Simulation summary

* Al(dmap)I2 adsorbed on Al/Cu-terminated η2-CuAl(001) (axes b < c < a), dmap: 1-dimethylamino-2-propoxide: rev-vdW-DF2 (remark: some starts fell apart, so it may be short-lived) Al–O bond length in the adsorbate 1.86 Å, C–O bond length in the adsorbate 1.46 Å, d_max(C-N) within the adsorbate 1.50 Å, d_max(Al-I) within the adsorbate 2.75 Å